DFT results

Task: estimate the r2SCAN meta-GGA result for an O atom (bonded to 2 In and 1 Ga; 3.78 Å from the defect) at interstitial H (charge -1; as H on metal; nearest metals In at 1.7 Å, Zn at 2.8 Å, Ga at 3.6 Å and Ga at 3.8 Å) in low-density amorphous structure of InGaZnO4 at 4.75 grams per cubic centimetre (remark: such values missed their lab check; a learned potential made the glass; usually not the lowest form at this charge).
Answer: ¹⁷O quadrupole coupling constant (C_Q) 4.56 MHz and η_Q 0.80